Formula & Theory & Remark & Pt-N bond length in the first product (bond formed by the reaction) [angstrom] & Mayer bond order of the new Pt-N bond in the first product & Partial atomic charge (Hirshfeld) on Pt in product 1 [e] \\
\hline
gas-phase protolysis Pt(CH3)(NH2)2Cp + NH3 → Pt(NH2)3Cp + CH4 & ωB97X-D3(BJ) & a ground state's spin is unsure & 2.03 & 0.90 & 0.58 \\